the gas-phase dissociative ionization e⁻ + Si(tBu)F2 → Si(tBu)F⁺ + F + 2 e⁻ by PBE0-D3(BJ)//ωB97X-D3(BJ) (remark: not checked against measurements) => 0 K thermochemical limit for the reaction 13.10 eV
gas-phase DEA reaction IrO2H2 + e⁻ → Ir(O)H2⁻ + O by ωB97M-V//ωB97X-D3(BJ) (remark: not checked against measurements) => 0 K thermochemical limit for the reaction 2.39 eV
gas-phase DEA pathway from Sb(OH)3 to the fragment anion OH⁻ and its neutral counterpart Sb(OH)2 by r2SCAN-D4//ωB97X-D3(BJ) (remark: not checked against measurements) => 0 K thermochemical limit for the reaction 2.14 eV
the gas-phase dissociative electron attachment e⁻ + ReO3(NH2) → ReO3⁻ + NH2 by CCSD(T)//ωB97X-D3(BJ) (remark: not checked against measurements; some of this molecule's thresholds have a large triples correction) => 0 K thermochemical limit for the reaction 0.44 eV
gas-phase dissociative ionization e⁻ + AlH2(OtBu) → AlH2 + OtBu⁺ (rearranged) + 2 e⁻ by CCSD(T)//ωB97X-D3(BJ) (remark: not checked against measurements) => 0 K thermochemical limit for the reaction 11.03 eV
gas-phase ion-pair formation e⁻ + Mn(EtCp) → Mn⁺ + EtCp⁻ + e⁻ by r2SCAN-D4//ωB97X-D3(BJ) (remark: not checked against measurements) => 0 K thermochemical limit for the reaction 8.14 eV
the gas-phase dissociative electron attachment e⁻ + Hf(tBu)(OMe)3 → Hf(tBu)(OMe)2⁻ + OCH3 by B2GP-PLYP-D3(BJ)//ωB97X-D3(BJ) (remark: not checked against measurements) => 0 K thermochemical limit for the reaction 5.08 eV
H⁺ fragment ion production via e⁻ + MoO2H → MoO2 + H⁺ + 2e⁻ in the gas phase by r2SCAN-D4//ωB97X-D3(BJ) (remark: not checked against measurements) => 0 K thermochemical limit for the reaction 16.62 eV
F⁺ fragment ion production via e⁻ + AlHF2 → AlHF + F⁺ + 2e⁻ in the gas phase by ωB97M-V//ωB97X-D3(BJ) (remark: not checked against measurements) => 0 K thermochemical limit for the reaction 24.22 eV
the gas-phase dissociative electron attachment e⁻ + AlMe2Ph → AlMe2⁻ + Ph by ωB97M-V//ωB97X-D3(BJ) (remark: not checked against measurements) => 0 K thermochemical limit for the reaction 3.20 eV
electron-impact fragmentation of SiF3 gas into the cation SiF2⁺ and the atomic anion F⁻ by B2GP-PLYP-D3(BJ)//ωB97X-D3(BJ) (remark: not checked against measurements) => 0 K thermochemical limit for the reaction 11.80 eV
the gas-phase ion-pair formation e⁻ + CMe2 → CMe⁺ + CH3⁻ + e⁻ by B2GP-PLYP-D3(BJ)//ωB97X-D3(BJ) (remark: not checked against measurements; a ground state's spin is unsure) => 0 K thermochemical limit for the reaction 11.98 eV